First-principles data

Crystal; Symmetry; Case; Method; Remark; Result
WC; P-6m2, hexagonal; Sb in solid solution, element-rich limits at μi = μi(pure element) or where a vacancy formation energy reaches zero, other compounds neglected; PBEsol on r2SCAN geometries; the same calculation in r2SCAN missed its lab check; "Q (V_W mechanism, equilibrium, W-rich, from the most stable site) 10.23 eV; Q (V_C mechanism, equilibrium, W-rich, from the most stable site) 7.89 eV; Q (V_W mechanism, equilibrium, C-rich, from the most stable site) 9.74 eV; Q (V_C mechanism, equilibrium, C-rich, from the most stable site) 9.37 eV"
W2C; P-31m, trigonal; V in solid solution, element-rich limits at μi = μi(pure element) or where a vacancy formation energy reaches zero, other compounds neglected; optB86b-vdW on r2SCAN geometries; the same calculation in r2SCAN missed its lab check; "Q (V_W mechanism, equilibrium, W-rich, from the most stable site) 4.24 eV; Q (V_W mechanism, equilibrium, C-rich, from the most stable site) 4.16 eV"